Formula  Space group  Method  Mean distance from Mg to its 8 nearest neighbours [Å]
Mg5ScPd3Zn3  Imm2  r2SCAN  2.790